First-principles data

Calculations on PdNb2S6 (C2/m) with rev-vdW-DF2 yield a mean distance between the niobium site and the 5 closest atoms of 2.490 Å.